derived from the study of a defect (r²SCAN, against HSE06's band edges), and from the study of self-trapping (r²SCAN, with the carrier's self-interaction removed) predicts that H_i in ilmenite-type MgGeO3 in #148 has a reaction energy for replacement of a hole by a proton of -1.21 eV.
derived from the study of a defect (r²SCAN, against HSE06's band edges), and from the study of self-trapping (r²SCAN, with the carrier's self-interaction removed) gives ZrTa2O7 in #52 a reaction energy for replacement of a hole by a proton of -1.92 eV.